Simulation summary

| Formula | Space group | Functional | Remark | Enthalpy of formation [eV per atom] |
|---|---|---|---|---|
| ZnPb3S4 | C2/m | DFT-r2SCAN | doubtful: it relaxed to a cell whose proportions differ from the given one's by over 8% | -0.65 |